crystal & symmetry & system & measured & theory & E$_f$ [eV/atom] \\
\hline
GaSi2Sb & P3 & - & - & r2SCAN+rVV10 & -0.03 \\
Cr$_2$C$_3$N$_6$ & R$\bar{3}$c, no. 167 & - & - & r2SCAN & -0.27 \\
Au$_2$Co$_2$Se$_5$ & P6$_3$/mmc, no. 194 & - & - & r2SCAN+rVV10 & -0.11 \\
FeScGe & P$\bar{6}$2m, no. 189 & NSP calculation & - & r2SCAN & -0.39 \\
FeLa$_2$Ge$_4$ & Amm2, no. 38 & - & - & r2SCAN & -0.63 \\
CoPtGa2Te6 & R3 & - & - & r2SCAN+rVV10 & -0.23 \\
NbN2 & Immm & - & - & r2SCAN & -0.68 \\
TlFeLa$_3$ & P6$_3$/mmc, no. 194 & - & - & r2SCAN & -0.14 \\
BeAu$_5$VSb$_3$ & C2/m, no. 12 & - & - & r2SCAN+rVV10 & -0.05 \\
V$_2$NiO$_5$ & P$\bar{1}$, no. 2 & - & - & r2SCAN+U & -2.15 \\
Bi3NbO5 & Pc & - & - & r2SCAN+rVV10 & -1.67 \\
FeNb$_2$B$_2$ & P4/mbm, no. 127 & - & - & r2SCAN & -0.66 \\
TbTiTaN4 & Pbca & - & - & r2SCAN & -1.65 \\
Pd$_2$TaGe$_3$ & Pmc2$_1$, no. 26 & - & - & r2SCAN & -0.35 \\
1T-PdS$_2$ & - & NSP calculation & PdS2 (Pbca): formation enthalpy = -81.2 kJ/mol (298 K) & r2SCAN+rVV10 & -0.25 \\
ZnY$_2$GeO$_6$ & Fddd, no. 70 & - & - & r2SCAN & -2.81 \\